Simulation summary

Within r²SCAN, Ba₃ZnSb₂O₉ [P-3m1, No. 164] is found to have a formation energy from the elements of -2.32 eV atom⁻¹.
Within r²SCAN, ScPtAg₂ [I4/mmm, No. 139] is found to have an elastic shear modulus of 43.2 GPa, a Young modulus of 117 GPa, a Poisson ratio of 0.35, a crystal density of 11.1 g cm⁻³, a K of 130 GPa and an A^U of 0.68.
Fe₅Ir₃ [Cmmm, No. 65] was studied in r²SCAN, where its unscreened plasma energy of the conduction electrons equals 4.66 eV, its lowest bare plasma energy over all polarisations equals 4.56 eV, its lowest plasmon excitation energy equals 21.28 eV, its solar-weighted absorptance of an optically thick sample equals 40 %, its visible light transmittance of a 10 nm film equals 22 % and its width of the hyperbolic region equals 0.00 eV.
Within r²SCAN, Ag₂Mg₂F₇ [Fd-3m, No. 227] is found to have a mean Ag Bader volume of 16.4 Å³, a mean Mg Bader volume of 4.4 Å³ and a mean F Bader volume of 13.4 Å³.
Within r²SCAN, Ni5PdZn6 [Cmmm] is found to have a CIELAB lightness L* of 80, a CIE a* of -1, a CIE b* of 12 and a chroma in the CIE L*a*b* colour space of 12.
Within r²SCAN, IrAl₆Si₂ [P-62m, No. 189] is found to have a plasma energy of 5.26 eV, a square root of the mean-square Fermi velocity of 9.98 ×10⁵ m/s, a ρ0 × λ of 18.4 ×10⁻¹⁶ Ω m², a minimum plasma energy ħω_p of 4.29 eV, a largest intraband plasma frequency of 6.79 eV and a ρλ along the most favorable axis of 11.5 ×10⁻¹⁶ Ω m².
Within r²SCAN, LaNiAu [P21/c] is found to have a formation energy from the elements of -0.57 eV atom⁻¹.
Zr₂MnNi₉ [P4/mmm, No. 123] was studied in r²SCAN, where its bulk modulus equals 183 GPa.
Within r²SCAN+rVV10, Cs2NbBr6 [Fm-3m] is found to have a total magnetic moment per atom of 0.11 μB per atom.
Within r²SCAN, SrLaAuZn [P4mm] is found to have a ⟨q_Bader⟩(Sr) of 1.30 e, a ⟨q_Bader⟩(La) of 1.34 e, a ⟨q_Bader⟩(Au) of -1.53 e and a ⟨q_Bader⟩(Zn) of -1.12 e.
Within r²SCAN, Sc3Ni2IrAl3 [P-62m] is found to have a theoretical band-gap energy of 0.00 eV.
ScNi₂B₄ [Immm, No. 71] was studied in r²SCAN, where its width of the hyperbolic region equals 0.00 eV and its average interband contribution to Im(ε) in the 800–2500 nm range equals 23.
Within r²SCAN+U, K₃Sc₂MoO₆ [C2/m, No. 12] is found to have an average volume per atom of 13.7 A^3/atom.
Within HSE06, lithium manganese(II) phosphate (LiMnPO₄) [Cmcm, No. 63] is found to have a size of the largest magnetic moment inside any manganese atomic sphere of 4.26 Bohr magnetons. When LiMnPO4 (olivine, Pnma) is measured, the ordered moment is 5.2 μB (for Mn, neutron diffraction).
Within r²SCAN, YSc₃C₂Se₂ [P3m1, No. 156] is found to have a C11 of 220 GPa, a C12 of 68.4 GPa, a C13 of 58.4 GPa, a C33 of 246 GPa, a C44 of 83.3 GPa and a C14 of -5.6 GPa.
InSnSe₃ [P-31m, No. 162] was studied in r²SCAN+rVV10, where its mean In Bader volume equals 17.7 Å³, its mean Sn Bader volume equals 22.5 Å³ and its mean Se Bader volume equals 32.9 Å³.
Within r²SCAN, Sr₂Cu₃Zn₅ [P-4m2, No. 115] is found to have an electron occupation of the 3d subshell per copper atom of 9.8, a Cu 3d-band center vs. EF (occupied states) of -2.95 eV, an electron occupation of the 3d subshell per zinc atom of 10 and a Zn 3d-band center vs. EF (occupied states) of -7.41 eV.
Within r²SCAN+U, BiCu6O8 [Fm-3m] is found to have a minimum copper–oxygen bond distance d_min of 1.94 Å and a minimum bismuth–oxygen bond distance d_min of 2.33 Å.
Sr₂MgAu₄Ge₃ [P-4m2, No. 115] was studied in r²SCAN, where its ⟨q_Bader⟩(Sr) equals 1.43 e, its ⟨q_Bader⟩(Mg) equals 1.54 e, its ⟨q_Bader⟩(Au) equals -1.09 e and its ⟨q_Bader⟩(Ge) equals -0.02 e.
Within r²SCAN, Ca₃YAu₄ [Im-3m, No. 229] (remark: metallic, and in good metals electrons carry most of the heat) is found to have a K/μ of 2.70, a speed of longitudinal sound waves of 3.34 km/s, a speed of sound (transverse waves) of 1.66 km/s, an average sound velocity of 1.87 km/s, a Debye temperature of 195 K and a κ_min of 0.46 W/m-K.
C10H13Cl3S2Se [P-1] was studied in r²SCAN+rVV10, where its electron effective mass at 7° from the normal to the ac plane equals 15 mₑ and its electron mass 23° off the [10−1] direction equals 41 mₑ.
BaAg₄As₃ [P4/mmm, No. 123] was studied in r²SCAN, where its ⟨q_Bader⟩(Ba) equals 1.33 e, its ⟨q_Bader⟩(Ag) equals 0.09 e and its ⟨q_Bader⟩(As) equals -0.56 e.
Within r²SCAN, MgAgAl₃ [P2₁/m, No. 11] is found to have a C44 of 33.1 GPa, a C55 of 35.1 GPa, a C66 of 33.5 GPa, a C15 of -10.7 GPa, a C25 of 0.4 GPa and a C35 of -4.7 GPa.
V₂RuB₂ [Cmmm, No. 65] was studied in r²SCAN, where its C11 equals 557 GPa, its C12 equals 151 GPa, its C13 equals 178 GPa, its C22 equals 600 GPa, its C23 equals 175 GPa and its C33 equals 480 GPa.